Computed values

r2SCAN+rVV10 predicts that Al5C3N in P63/mmc has a shear modulus μ of 125 GPa and a Young's modulus of 304 GPa. DFT (r2SCAN) predicts that the (10-12) surface of SrY4Si3O13 in P63, hexagonal has a surface formation energy of 1.2 J m-2. DFT (r2SCAN) gives Na3Pt5 in P4/mmm, tetragonal a net magnetic moment μ of 0.0 μB per atom. DD-r2SCANH with spin-orbit coupling predicts that LuCuZnSe3 in R3m, rhombohedral has a calculated bandgap energy of 2.0 eV. DFT (r2SCAN) gives Sc5Th2Zr3C3N7 in Cm an E_f of -1.6 eV atom⁻¹. DFT (r2SCAN) predicts that BaHf(BO3)2 in R-3, rhombohedral (remark: with most of the surface rearranged) has an average surface energy of the equilibrium crystal shape of 0.78 J m-2, an area fraction of the dominant facet family in the Wulff shape of 51 %, an ECS flatness of 1.32, an elongation ratio of the Wulff shape of 1, a degree of sphericity of the equilibrium crystal habit of 0.90 and a formation energy ΔEf for a 5 nm crystallite of -3.122 eV atom⁻¹. r2SCANh gives Ge4Si4B9As8N9 in P3m1, trigonal a cell volume per atom of 17 Å^3/atom. hybrid DFT (HSE06) gives Ni6V2O9 in P-1, triclinic a calculated bandgap energy of 3.0 eV. the study of a defect (r2SCAN+rVV10, against HSE06's band edges) gives a hydrogen interstitial defect (H_i) in SbSiAs4Te3 in P-3, trigonal a defect formation energy at mid-gap under the most favorable growth conditions of 1.03 eV. hybrid DFT (HSE06) gives Lu4HfGe3O14 in R-3m, rhombohedral a calculated bandgap energy of 5.2 eV. the study of doping limits (r2SCAN+rVV10, against HSE06's band edges) predicts that Cu6Sn2SiS9 in C2, monoclinic has a p-type doping limit above the VBM of -0.28 eV. DFT (r2SCAN) predicts that Ti2InBi in P4/nmm, tetragonal has a maximum magnetic moment on an individual atom of 1.10 Bohr magnetons, a magnetization of 0.00 T, a spin polarization ratio at the Fermi energy (absolute value) of 0.00 % and a min(E_non-FM) − EFM of -9 meV per magnetic atom. r2SCAN+U+rVV10 predicts that TaVO5 in C2/c has a shear modulus μ of 47 GPa and a Young's modulus of 112 GPa. DFT (r2SCAN) gives the (0001) surface of Nb3Pd2Se2S4 in R3m, rhombohedral a surface formation energy of 0.0 J m-2. DFT (PBEsol) gives Ca3Al2Ge3O12 in Ia-3d, cubic an E_f of -2.6 eV atom⁻¹. DFT (r2SCAN) gives Ba2P in R-3m a calculated bandgap energy of 0.0 eV.